Simulation summary

Crystal, System, Theory, Remark, Energy change on adsorption of the intact molecule (negative if bound) [eV]
amorphous SiO2 with 4.1 OH per nm², "methoxo(methyl)bis(methylcyclopentadienyl)hafnium adsorbed on a full inhibitor layer of butylphosphonic acid (bound by BuPO3H2 + OH* → PC4H10O3* + H2O; 3.4 per nm²), less one molecule per cell,, 1.45 nm² cell", ωB97M-V//r²SCAN+rVV10, not checked against measurements; a better pose may have been missed; one patch of a glass that a learned potential made; the slab has a lower form, -1.00